Compound & Space group & Case & Theory & Remark & Substitution energy [eV] \\
\hline
tantalum molybdenum selenide TaMoSe₄ & - & chlorine dopant on a selenium site (next to 3 Ta) in a sheet, 1 in 24 & PET-OMat-S (machine-learned potential) & - & -0.76 \\
double perovskite Ba₂NiOsO₆ & - & rubidium dopant on a barium site, 1 in 8 & r²SCAN & - & 3.70 \\
Mg-Au-Ag compound Mg₂AuAg & Fm-3m, no. 225 & lithium dopant on a magnesium site, 1 in 16 & MS0 & doubtful: it includes the strain energy of another functional's geometry & 0.17 \\
A15 Ta₃Sn & - & copper dopant on a tantalum site, 1 in 24 & HSE06 & - & 0.81 \\
YCo2Ge2 & Cmme & Zn substituting for Co (5-fold site), 1 in 12 & HSE06 & - & -0.23 \\
Nb-Fe-Ni compound NbFeNi₂ & I4/mmm, no. 139 & tantalum dopant on a niobium site, 1 in 9 & PET-OMat-S (machine-learned potential) & - & -0.27 \\
Hf-Mn-Ag compound Hf₃Mn₂Ag & P4/mmm, no. 123 & zinc dopant on a silver site, 1 in 4 & vdW-DF2 & - & -0.02 \\
barium scandium lead oxide Ba₃ScPb₂O₉ & P-3m1, no. 164 & cadmium dopant on a lead site, 1 in 4 & PET-OMAD-S (machine-learned potential) & - & 2.50 \\
Au5Sn & R32 & Li substituting for Au (next to 10 Au and 2 Sn), 1 in 20 & PBEsol & - & -1.29 \\
strontium platinum hydride Sr₂PtH₄ & I4/mmm, no. 139 & cobalt dopant on a platinum site, 1 in 5 & HSE06 & doubtful: it includes the strain energy of another functional's geometry & 2.07 \\
Nb₃Sb₂Te₅ & I-43m, no. 217 & tin dopant on an antimony site, 1 in 8 & vdW-DF2 & - & 0.56 \\
nickel copper tin antimonide Ni₆Cu₃Sn₂Sb & P-3m1, no. 164 & lithium dopant on a nickel site (next to 4 Cu, 1 Sb and 3 Sn), 1 in 24 & HSE06 & - & -0.30 \\
3R-indium monoselenide & - & iron dopant on a selenium site (site 1 of 2), 1 in 14 & LDA & doubtful: it includes the strain energy of another functional's geometry & 4.16 \\
In₄Ga₃As₃Sb₄ & P1, no. 1 & tellurium dopant on an arsenic site (next to 4 In), 1 in 6 & r2SCAN+D3(BJ) & doubtful & 0.44 \\
Zr3CN2 & P-6m2 & F substituting for N (site 1 of 2), 1 in 12 & BEEF-vdW & doubtful: it includes the strain energy of another functional's geometry & -0.63 \\
Cu3Si & Pmmn & Fe substituting for Cu (site 1 of 2), 1 in 24 & r²SCAN & doubtful & 0.30 \\